DFT results

formula & space group & system & theory & remark & top optical phonon [cm-1] \\
\hline
tetragonal CrRh$_4$CuAl$_2$ & P4/mmm & - & SevenNet-l3i5 (machine-learned potential) & without LO-TO splitting & 360 \\
rhombohedral Na$_2$TaBiS$_6$ & R-3 & - & MACE-MPA-0 (machine-learned potential) & without LO-TO splitting & 354 \\
V2MoNi & P4/mmm & - & PET-OMat-S (machine-learned potential) & without LO-TO splitting & 282 \\
rhombohedral Co$_2$Ag$_2$Cu$_3$ & R3m & - & EAM (force field) & without LO-TO splitting & 275 \\
orthorhombic CH$_3$SiNO & Pnma & at 4 GPa & rVV10 & without LO-TO splitting & 2299 \\
tetragonal Ni$_7$Pd$_9$ & I4/mmm & - & MACE-MPA-0 (machine-learned potential) & without LO-TO splitting & 221 \\
hexagonal Hf$_6$P$_2$As & P-62m & - & GGA-PBEsol & without LO-TO splitting & 316 \\
rhombohedral CoAg$_3$Al$_3$ & R3m & - & PET-OMat-S (machine-learned potential) & without LO-TO splitting & 318 \\
orthorhombic NbAu & Pnma & - & r²SCAN & without LO-TO splitting & 208 \\
tetragonal V$_2$PdAg & P4/mmm & - & HSE & without LO-TO splitting & 242 \\
BeMg3Se2Te2 & Pmm2 & - & r²SCAN & without LO-TO splitting & 456 \\
tetragonal Au$_2$WS$_4$ & I-42m & - & rev-vdW-DF2 & without LO-TO splitting & 421 \\
cubic ZnFe$_3$S$_4$ & P-43m & - & r²SCAN & not the ground state; doubtful; without LO-TO splitting & 362 \\
ZnAl2HfN4 & I-42m & - & LDA & without LO-TO splitting & 762 \\
NaBrF6 & R-3m & - & GGA-PBEsol & without LO-TO splitting & 569 \\
Pb4CdTe5 & C2/m & - & MACE-MPA-0 (machine-learned potential) & without LO-TO splitting & 106 \\
tetragonal TaLi$_5$Zn$_4$ & P4/mmm & - & GGA-PBEsol & without LO-TO splitting & 360 \\
orthorhombic KNaTa$_2$O$_6$ & Amm2 & - & GGA-PBEsol & without LO-TO splitting & 875 \\
orthorhombic SrLi$_2$Ni & Cmcm & - & PET-OMat-S (machine-learned potential) & without LO-TO splitting & 375 \\
rhombohedral Sc$_4$InGaC$_2$ & R-3m & - & PET-MAD-S 1.6 (machine-learned potential) & without LO-TO splitting & 528 \\
orthorhombic SrPdSi$_2$ & Cmcm & - & SevenNet-0 (machine-learned potential) & without LO-TO splitting & 318 \\
orthorhombic Au$_2$GaSb$_2$ & Cmc2$_1$ & - & r²SCAN & without LO-TO splitting & 193 \\
monoclinic Hf$_2$Ti$_2$C$_3$ & C2/m & - & MACE-MPA-0 (machine-learned potential) & without LO-TO splitting & 611 \\
cubic CaSc$_2$O$_4$ & Fd-3m & - & CAM-B3LYP & without LO-TO splitting & 651 \\
tetragonal MgAg$_2$HfSe$_4$ & I-4 & - & PET-OMat-S (machine-learned potential) & without LO-TO splitting & 257 \\
monoclinic Cs$_2$N$_2$F & C2/m & - & PET-MAD-S 1.6 (machine-learned potential) & without LO-TO splitting & 1928 \\
NaLuTe2 & P63/mmc & - & MACE-MPA-0 (machine-learned potential) & without LO-TO splitting & 163 \\
tetragonal PdPtNiGa & P4/nmm & - & GGA-PBEsol & without LO-TO splitting & 231 \\
tetragonal V$_2$Si & I4/mmm & - & GGA-PBEsol & without LO-TO splitting & 380 \\
Ru4Fe2NiAl7 & C2/m & - & GGA-PBEsol & without LO-TO splitting & 378 \\
trigonal NaCrSe$_2$ & P-3m1 & - & GGA-PBEsol & without LO-TO splitting & 270 \\
tetragonal SrMgCr$_2$O$_8$ & I-4m2 & - & GGA-PBEsol & without LO-TO splitting & 952 \\